crystal  space group  system  method  remark  result
CuAg5ZnO8  #71  -  DFT-LDA  -  density of electronic states g(E) within roughly 0.4 eV on either side of the Fermi level 0.479 states/eV per atom
full-Heusler Ba2AuSb  -  neutral vacancy on the antimony sublattice (V_Sb), 32-atom cell  r²SCAN  -  mean outward displacement of first-shell atoms from the defect site 0.029 Å; largest displacement of a host atom 0.235 Å
EuGa2Al2  #139  (100) facet, 8.4 Å film  HSE  doubtful  density of electronic states g(E) within roughly 0.2 eV on either side of the Fermi level 0.210 states/eV per atom
Ag3GaAl2  #59  neutral vacancy on the aluminum sublattice (V_Al), 24-atom cell  HSE  -  density of electronic states g(E) within roughly 0.4 eV on either side of the Fermi level 0.250 states/eV per atom
LaPtGa3  I4mm  (100) surface, 10.8 Å film  HISS  -  calculated energy gap 0.00 eV
In3Ga2AlN6  P2  O substituting for N (next to 2 Ga and 2 In), 1 in 12  r²SCAN  -  length of lattice vector a 4.776 Å; cell parameter along the b axis 4.766 Å; lattice parameter c 7.416 Å; average nearest-neighbor distance at the 4-coordinate dopant site 2.123 Å; relative change in volume per atom 1.044 %
MnPd2Sn  #225  (110) facet, 4.5 Å film  HSE  -  density of electronic states g(E) within roughly 0.2 eV on either side of the Fermi level 0.424 states/eV per atom; spin polarisation in the vicinity of the Fermi level 3.23 %; highest spin moment of any atom 4.557 μ_B
W5Ta2Mo2  Immm  -  r²SCAN  -  volume per atom 16.3 A^3/atom